Calculated properties

- bare Mo(110) versus amorphous TiO2 with 4.1 OH per nm², initial uptake of MoO2Cl2 with no inhibitor, precursor at 10 Pa: transition-state theory on r2SCAN+rVV10 (no better than guessing on published processes) (remark: this method missed its lab check on sticking probabilities; first steps on ideal surfaces, not a film's selectivity; one patch of a glass that a learned potential made; this approach missed its lab check on selectivity; uptake on Mo(110) may be too high; uptake on TiO2 may be too high) decadic logarithm of the uptake rate ratio r(Mo(110))/r(TiO2) at 250 °C 0.0, decadic logarithm of the uptake rate ratio r(Mo(110))/r(TiO2) at 400 °C 0.0, decadic logarithm of the uptake rate ratio r(Mo(110))/r(TiO2) at 550 °C 0.1